N dangling bond (backed by two Si) near the interface of SiO2 on Si3N4 (model 2), depth in a-Si$_3$N$_4$ = 0.9 Å, relative to interface 2 by r2SCAN (remark: one site in one model; shallow levels aren't counted) => energetically favored charge state with the Fermi level at the top of the valence band of amorphous Si$_3$N$_4$ 0.00 e, charge state of lowest formation energy at the conduction band minimum of amorphous Si$_3$N$_4$ -1 e